Cu₄Sb₄Se₃STe₄ (Pm, No. 6) was studied in r2SCAN, where its calculated Eg (direct) equals 0.578 eV.
Within evGW0@r2SCAN, AlAgMgSe₃ (Cm, No. 8) (uniaxial strain ∥ [010]: -3%) is found to have a calculated Eg (direct) of 2.383 eV.
Within HSE06, Zn₂Pb₂SeTe₃ (P4̄m2, No. 115) (lattice parameters set to Cd₂Zn₂SeTe₃ values) is found to have a calculated Eg (direct) of 1.138 eV and an optical transition energy (median) of 4.305 eV.
Within HSE06+D3(BJ), SNF (P4̄2₁c, No. 114) (pressurized to 2 GPa) is found to have a calculated Eg (direct) of 5.041 eV.
Within PBEsol, BiPbSbB₂O₇ (R3, No. 146) (lattice parameters set to BaBiSbB₂O₇ values) is found to have a calculated Eg (direct) of 2.554 eV.
potassium metathiosilicate (C2/m, No. 12) was studied in r2SCAN, where its calculated Eg (direct) equals 3.229 eV.
Within LDA, ZnPbMgSe₃ (P6₃mc, No. 186) (pressurized to 6 GPa) is found to have a calculated Eg (direct) of 1.238 eV.
In₂LiSe₃I (Cm, No. 8) was studied in HSE12s, where its calculated Eg (direct) equals 2.322 eV.
Within HSE06, CSi₅ (C222, No. 21) is found to have a calculated Eg (direct) of 0.411 eV.
BeZn3Se4 (P-43m) was studied in DD-r2SCANH, where its calculated Eg (direct) equals 3.380 eV.
Within HLE17, C₅H₁₀N₂O₆ (P2₁, No. 4) (pressurized to 6 GPa) is found to have a calculated Eg (direct) of 5.197 eV.
SnPb₂S₃ (Immm, No. 71) (relaxed from Immm) was studied in HSE06, where its calculated Eg (direct) equals 0.412 eV.
Within TPSSh, In3GaS4 (Cm) (+2% biaxial strain in the (100) plane) is found to have a calculated Eg (direct) of 1.169 eV.
Within SCAN0, Co₄P₄Se₃S (R3, No. 146) is found to have a calculated Eg (direct) of 3.224 eV.
Within LC-ωPBE, Cd₃PbS₄ (Pm, No. 6) is found to have a calculated Eg (direct) of 7.181 eV.
Within PBEsol, Al4Ti3O12 (R-3) is found to have a calculated Eg (direct) of 2.837 eV.